Simulation summary

Crystal  Case  Theory  Remark  Energy of segregation from the film centre (negative if exothermic) [eV per Y]
polar o-phase (Pca21) HfO2 (100) film with 6 layers of metal ions and vacuum on both sides  polar c direction, nothing adsorbed, each 51 Å² 1×2 cell with 1 O vacancy and 2 Y in place of Hf, Y in the second cation plane from the top  PBEsol on r²SCAN+rVV10 geometries  the same calculation in r2SCAN+rVV10 missed its lab check; the doped film is only metastable with the dopants in the middle  -0.185
a free-standing (-111) film of 6 cation layers cut from monoclinic (P21/c) Hf0.5Zr0.5O2  Hf and Zr in alternate planes, bare, doped with 2 Y for Hf and 1 O vacancy per 44 Å² cell, dopants in the outermost cation layer  r²SCAN on r²SCAN+rVV10 geometries  the same calculation in r2SCAN+rVV10 missed its lab check  -1.085
slab model of the tetragonal ZrO2 (101) surface (P42/nmc, free-standing, 6 cation layers)  indexed on a 3.6 × 3.6 × 5.2 Å cell, 1×2 cell, bare, doped with 2 Y for Zr and 1 O vacancy per 91 Å² cell, dopants in the outermost cation layer  r²SCAN on r²SCAN+rVV10 geometries  the same calculation in r2SCAN+rVV10 missed its lab check  -0.854